PBE+D3(BJ) predicts that VPt3Se8 [P-3m1, no. 164] (+2% uniaxial strain along [1-100], other dimensions held) has a DOS within ~0.4 eV of EF of 0.388 states/eV per atom, a spin polarization near the Fermi level of 43.47 %, a maximum site-projected spin moment of 1.596 μ_B, a strain energy of 3.338 meV/atom and a tension-positive uniaxial stress of 2.862 GPa.
DFT (PBE) gives L10 PtZn [P4/mmm] (+2% biaxial strain in the (001) plane, other dimensions held) a DOS within ~0.2 eV of EF of 0.226 states/eV per atom, a mean Fermi velocity ⟨vF⟩ of 10.59 10⁵ m/s, a strain energy of 12.23 meV/atom and a mean biaxial stress (tension positive) of 6.716 GPa.
PBE+U gives V2Sb3O8 [C2/c, no. 15] a maximum site-projected spin moment of 1.550 μ_B.
DFT (PBEsol) predicts that TaSb2BiO10 [Amm2, no. 38] has a ρ of 5.462 g/cm3, an average nearest-neighbour interatomic distance of 1.918 angstrom, a unit-cell parameter a of 7.059 angstrom, a b-axis length of 7.063 angstrom, a lattice parameter c of 9.677 angstrom and a mean distance between the bismuth site and the 5 closest atoms of 2.045 angstrom.
PBE+D3(BJ) predicts that CdI2-type MgBr2 [P-3m1, no. 164] (-0.5% biaxial strain in the (0001) plane) (remark: without LO-TO splitting) has a top zone-centre optical mode of 307 cm-1.
DFT (PBE) gives TaV3O8 [Cmmm, no. 65] (-0.8% biaxial strain in the (100) plane) a maximum site-projected spin moment of 1.339 μ_B.
DFT (PBE) predicts that wurtzite MgTe [P63mc] (+0.5% biaxial strain in the (0001) plane) has a lattice strain perpendicular to the (0001) planes of -0.415 %.
DFT (PBE) gives Ag3AsSe3 [R3c, no. 161] (-3% biaxial strain in the (0001) plane) a harmonic mean of the directional hole effective masses of 0.536 mₑ, a strain energy of 2.708 meV/atom and a mean biaxial stress (tension positive) of -0.575 GPa.